First-principles data

1. BeZrN2 [P3m1]: a fit to the RPA's screening (on r²SCAN's bands) screening wave vector 1.44 Å⁻¹
2. W8Al7CoY8O48 [P1, triclinic]: r²SCAN+rVV10 crystal density 6.76 g/cm^3, energy relative to the most stable decomposition products -13 meV atom⁻¹, cohesive energy per atom 6.85 eV atom⁻¹
3. Nb3SnK2O8F [Cm, monoclinic]: DFT-r2SCAN G-modulus 79 GPa, elastic modulus 203 GPa
4. TiBeCu2Se4 [P-42m, tetragonal], temperature: 300: Boltzmann equation in PET-MAD, on a structure that the potential relaxed and DFT didn't proportion of lattice thermal conductivity due to interband phonon tunnelling at 300 K (Boltzmann transport, machine-learned interatomic potential) 1.00 %, relative contribution of four-phonon processes to the scattering of heat-carrying modes at 300 K, from the Boltzmann transport equation with a machine-learned potential 11.4 %, phonon MFP at 50% of cumulative κ_L at 300 K from the Boltzmann transport equation with an MLIP 82.5 nm, a-axis lattice thermal conductivity at 300 K (BTE, machine-learned potential) 5.28 W/mK, κ_lat along the b axis at 300 K from the phonon Boltzmann equation with a machine-learned potential 5.28 W/mK, c-axis lattice thermal conductivity at 300 K from the Boltzmann transport equation with a machine-learned potential 6.87 W/mK
5. Nb2Ge [I4/mcm, tetragonal]: linear response in PBEsol electron-phonon mass enhancement parameter λ 0.64
6. Ga2Se5 [P2_12_12, orthorhombic]: r²SCANh magnetic moment 0.0 μB/atom
7. MgHfF6 [Fm-3m]: DFT-r2SCAN formation energy per atom -4.0 eV atom⁻¹
8. ordered IrGa0.5Al0.5 [Fm-3m, cubic]: DFT-r2SCAN bulk modulus B 251 GPa
9. Ni3Ti-type Pt3Zr, (0001) face: r²SCAN+rVV10 surface formation energy 2.3 J m-2
10. Ag2HgBr4 [Cmmm], (001) surface: r²SCAN+rVV10 surface formation energy 0.3 J m-2
11. Ga4Zn3N6 [Pnnm, orthorhombic], (031) face: DFT-r2SCAN surface formation energy 1.4 J m-2
12. ordered Mg0.75Cd0.25Po [Pmn2_1, orthorhombic]: DFT-HSE06 calculated minimum vertical gap between the valence and conduction bands 1.47 eV
13. Sr2N [R-3m, rhombohedral]: DFT-r2SCAN absorption length at 30.4 nm (TDDFT) 30.7 nm, absorption length at 58.4 nm (TDDFT) 16.1 nm, 30.4 nm reflectivity calculated with time-dependent DFT 0.86 %, 58.4 nm reflectivity calculated with time-dependent DFT 2.2 %
14. AlGaCuF7 [Cc, monoclinic]: r²SCAN+D4 magnetic moment 0.0 μB/atom
15. GaTi4N2 [Cmcm, orthorhombic]: DFT-r2SCAN magnetic moment 0.0 μB/atom
16. ZnSrOSe [R3m, rhombohedral], gap: G0W0, wavelength: 193, period: 100, width: 30, height: 150: r²SCAN with the gap of G0W0@r²SCAN, with independent particles film refractive index at 193 nm 2.51, imaginary part of the film's refractive index at 193 nm 1.05
17. KIn4P4F24Br [I4, tetragonal]: r²SCAN+rVV10 calculated band gap E_g 4.3 eV
18. Ga4SnSb2Se [I-42m]: r²SCAN+rVV10 magnetic moment 0.0 μB/atom
19. Sn3PbAg3Cu3Si6P12 [R3m, rhombohedral]: DFT-r2SCAN crystal density 4.98 g/cm^3, energy relative to the most stable decomposition products 50 meV atom⁻¹, cohesive energy per atom 3.77 eV atom⁻¹
20. BiAl5Sb4 [R3m, rhombohedral]: HSE06+D3 formation energy per atom -0.1 eV atom⁻¹
21. Zr2HfN4 [R-3m, rhombohedral], (0001) face: DFT-r2SCAN IP 6.0 eV
22. WNb3 [Fm-3m, cubic], (211) face: DFT-PBEsol WF 3.9 eV
23. Au3Ag2Pd3 [I-4m2, tetragonal], spin-orbit: if heavy: the bands' velocities (r²SCAN, with PBEsol's spin-orbit correction) r2SCAN plasma frequency 4.86 eV
24. Ni5O8 [P2/m, monoclinic]: Slack's formula on r²SCAN+U's elastic constants Slack-model lattice thermal conductivity κ_L at 300 K 4.7 W/mK
25. Bi2Ge4Se7 [R-3m, rhombohedral]: r²SCAN+D4, at 0 K, by one route spontaneous polarization 0 μC cm⁻²
26. Sc4Ca3O8 [R-3m, rhombohedral]: DFT-HSE06 calculated band gap E_g 0.0 eV
27. CrP [P-6m2]: DFT-r2SCAN crystal density 5.70 g/cm^3, energy relative to the most stable decomposition products 180 meV atom⁻¹, cohesive energy per atom 3.83 eV atom⁻¹, DOS(E_F) 0.47 per eV per atom [experiment: CrP (Pnma): density = 5.49 g/cm³ (X-ray)]
28. AgGeSbSe3 [Cc, monoclinic]: r²SCAN with the gap of HSE06, with independent particles n_max at 1550 nm 3.89
29. PdZn2O3 [P4_2/mmc, tetragonal]: DFT-r2SCAN V/N 12 Å³ per atom
30. CuMnAs [Pnma, orthorhombic]: DFT-r2SCAN G-modulus 36 GPa, elastic modulus 97 GPa
31. WMgHoLiN4 [I-4, tetragonal]: DFT-r2SCAN crystal density 6.62 g/cm^3, energy relative to the most stable decomposition products 76 meV atom⁻¹
32. Y2GeSe [R-3m, rhombohedral]: DFT-r2SCAN magnetic moment 0.0 μB/atom